Computed values

| formula | functional | remark | electron barrier height [eV] | hole barrier height [eV] |
|---|---|---|---|---|
| interface between CaSi and Si(001), with Li segregated at the interface | r²SCAN with HSE06 band edges | this method failed its lab check | 0.58 | 0.54 |